crystal  space group  system  functional  remark  top zone-centre optical mode [cm⁻¹]
ordered CdSe0.5Te0.5  #115  -  PBE  without LO-TO splitting  154
TiW  #65  -3% equibiaxial strain in (001)  EAM (force field)  without LO-TO splitting  288
ordered Mg0.5Cd0.5Te  #122  uniaxial [001] strain of +3%, laterally clamped  PBEsol  without LO-TO splitting  247
CuNi2W  #225  -  EAM (force field)  without LO-TO splitting  242